Simulation summary

Crystal, System, Method, Remark, Result
T-phase (P42/nmc) HfO2 (100) film with 8 layers of metal ions and vacuum on both sides, "reference cell for hkl: 3.6 × 3.6 × 5.2 Å, O → NH substitutions per face: 1 per 37 Å²", HSE06 on r2SCAN+rVV10 geometries, "not checked against measurements; the film left that phase as it relaxed, and what it became depends on the search; rough, as the bare film leaves this phase", "reaction energy ΔE per replacement of O with NH on the pristine film, consuming NH3 and releasing H2O (negative if favourable) 1.135 eV"
T-phase (P42/nmc) ZrO2 (110) film with 2 layers of metal ions and vacuum on both sides, "indices for (a, b, c) = (3.6, 3.6, 5.2) Å, 2 H2O(ads) per 26 Å² on each side", r2SCAN+rVV10, this method missed its lab check; the bare film was held to its symmetry, "mean H2O uptake energy per molecule, relative to the adsorbate-free film (negative if downhill) -2.597 eV"
a free-standing (011) film of 8 cation layers cut from polar orthorhombic (Pca21) Hf0.5Zr0.5O2, "polar axis c, Hf and Zr in alternate planes, with 1 × (F⁻ added on the positive face and H⁺ added on the negative face) per 37 Å² cell", LDA on r2SCAN+rVV10 geometries, "not checked against measurements; rough, as the bare film leaves this phase", "ΔE per surface charge pair added by HF uptake, vs. the bare slab (negative if favorable) -1.849 eV"